{"compound": "θ-Al2O3", "space_group": "C2/m", "system": "pair made of an interstitial hydrogen atom and an interstitial hydrogen atom, charge -1, spin 1/2, about C1 symmetry, nucleus: H with 2 Al at 1.62 to 1.63 Å, part of the defect, 2.18 Å from the atom with the most spin", "method": "PBEsol on HSE06 geometries", "remark": "this charge is never the stable one", "isotropic ¹H hyperfine coupling a [MHz]": 0.23, "axial ¹H hyperfine coupling b (A∥ = a + 2b) [MHz]": 3.79, "net spin on the atom (in its Voronoi cell) [electrons]": 0.000}
{"compound": "amorphous TiSi2O6", "system": "reaction Si-O + NH3 → Si-NH2 + H-O of one molecule with one Si-O bond, at one 1.63 Å bond picked as typical, with the attacked Si bonded to 4 O, and the leaving O to 2 Si at an angle of 126° to the bond", "method": "r2SCAN+rVV10", "remark": "barely checked against measurements; a learned potential made the glass; other bonds change too; probably about 0.2 eV too low, to judge by coupled cluster on molecules; the search is unsure in glasses with a metal; includes the molecule's move from another atom, where it may react more easily", "activation barrier (from the molecule's lowest state beside the bond) [eV]": 2.35}
{"compound": "InAl3As4", "space_group": "P-43m", "system": "interstitial iron atom, an ordered alloy, with the pure elements as reservoirs", "method": "r2SCAN with HSE06 band edges", "remark": "a lower state may be missing; not checked against measurements", "formation energy with Fermi level in mid gap [eV]": 2.29, "most stable charge with Fermi level in mid gap [e]": 1}
{"compound": "Ge(111), with one Br on each top Ge atom", "system": "etch step (*Ge)3GeBr + H(g) → (*Ge)2GeHBr + *Ge• (H• breaking the Ge-Ge back bond), 1.25 nm² cell", "method": "transition-state theory on r2SCAN+rVV10", "remark": "this method missed its lab check on barriers; a lower path may exist; for an etchant aimed at that atom, though a free one may go elsewhere; semilocal DFT tends to lower or remove radicals' barriers; the saddle may be that of another motion", "log10 of the rate of crossing the barrier in s⁻¹ (from the gas at 1 Torr, per free site, 25 °C)": 2.1, "log10 of the rate of crossing the barrier in s⁻¹ (from the gas at 1 Torr, per free site, 250 °C)": 3.5, "log10 of the rate of crossing the barrier in s⁻¹ (from the gas at 1 Torr, per free site, 600 °C)": 4.2}
{"compound": "W", "space_group": "Im-3m", "system": "interstitial carbon atom, 108-site supercell", "method": "r2SCAN", "Bader charge of C [e]": -1.65, "shortest C-W distance [Å]": 1.94, "coordination number of C": 6, "relaxation volume [Å³]": 8.3, "lowest principal value of the elastic dipole tensor [eV]": 10.5, "middle principal value of the elastic dipole tensor [eV]": 10.5}
{"compound": "alpha-quartz SiO2", "space_group": "P3221", "system": "interstitial F, net spin 0 μB at charge +1 and 1 μB at charge 0, in a metastable form at charge 0", "method": "HSE06", "remark": "the same atoms are lower as another defect", "transition level above valence band (+1/0) [eV]": 1.13, "transition level below conduction band (+1/0) [eV]": 6.70}
{"compound": "outward migration of nitrogen at the aluminum-terminated θ-CuAl2(001) surface", "system": "the most weakly bound atom of an adsorbed layer of 9.6 N atoms/nm² (7 per cell), with the others left on the surface, from its most stable site 2.15 to 5 Å deep to that up to 2.15 Å deep", "method": "RPBE on rescaled rev-vdW-DF2 geometries", "remark": "not checked against measurements; the layer reconstructs the surface, and other reconstructions may be lower; a whole plane shifted sideways, so it may depend on the slab's size; metastable, as a structure with another adatom moved lies lower; a lower minimum on the inner side makes the barrier from there higher; the saddle leads to a state with another adatom moved", "overall barrier (without zero-point energy) [eV]": 1.08}
{"compound": "HfO2:(Al,H) in the polar Pca2₁ phase, 3.12% cation-site Al and 1.56% anion-site H", "system": "stress-free, one quasi-random Hf31AlO63H cell, single domain, axis 1 the long one and 3 along the polarization as counted from fluorite", "method": "r2SCAN+rVV10", "remark": "not checked against measurements", "elastic constant C11 [GPa]": 392, "elastic constant C22 [GPa]": 408, "elastic constant C33 [GPa]": 397, "elastic constant C23 [GPa]": 132, "elastic constant C13 [GPa]": 115, "elastic constant C12 [GPa]": 150}
{"compound": "tetragonal perovskite BaTiO3", "system": "interstitial palladium atom, in the growth that favours it most, with chemical potentials relative to the elements of 0 eV for Pd", "method": "r2SCAN with HSE06 band edges + a polaron self-interaction correction", "remark": "the perfect host is probably unstable at 0 K; a lower state may be missing; not checked against measurements", "formation energy with Fermi level at valence band top (charge +1) [eV]": 2.39}
{"compound": "a-In-Zn-O (cation ratio In:Zn = 1:2)", "system": "In atom (bonded to 6 O; 3.08 Å from the defect) at interstitial H (charge -1; as H on metal; nearest metals Zn at 1.6 Å, In at 2.2 Å, Zn at 2.4 Å, In at 3.1 Å and Zn at 3.1 Å)", "method": "r2SCAN", "remark": "not checked against measurements; a learned potential made the glass; usually not the lowest form at this charge; without the cell's charged background, about 0.2 eV higher per unit of positive charge; with the core hole its sign may differ", "initial-state In 1s binding-energy shift (relative to its element's mean in the defect-free film) [eV]": 0.35, "initial-state In 1s binding-energy shift (relative to the same atom without the defect) [eV]": -0.10}
{"compound": "GeS2 with an amorphous structure", "system": "one NH3 molecule, at one cell's lowest site, centred 2.55 Å from the nearest atom of the undisturbed glass, closest contact N to Ge 2.00 Å", "method": "r2SCAN+rVV10", "remark": "not checked against measurements; a learned potential made the glass", "solution energy (from the free gas, negative if bound) [eV]": -1.95, "zero-point correction to the solution energy [eV]": 0.12}
{"compound": "the gas-phase abstraction B(CH3)3 + CF3 → B(CH2)(CH3)2 + CHF3", "method": "transition-state theory with Eckart tunneling on ωB97M-V//ωB97X-D3(BJ)", "log10 of the rate constant in cm³ molecule⁻¹ s⁻¹ (100 °C, high-pressure limit)": -17.0, "log10 of the rate constant in cm³ molecule⁻¹ s⁻¹ (200 °C, high-pressure limit)": -16.4, "log10 of the rate constant in cm³ molecule⁻¹ s⁻¹ (300 °C, high-pressure limit)": -16.0, "log10 of the rate constant in cm³ molecule⁻¹ s⁻¹ (400 °C, high-pressure limit)": -15.6}